DFT results

[PBEsol at r2SCAN's lattice] cubic gallium phosphide, O on the P site neighboring N on the P site (O(P)–N(P)), Cs geometry, charge q = 0: mean distance from O to 3 Ga neighbours (for the defect's O, 64-site cell, one k-point) = 2.013 Å, mean distance from N to 4 Ga neighbours (for the defect's N, 64-site cell, one k-point) = 2.047 Å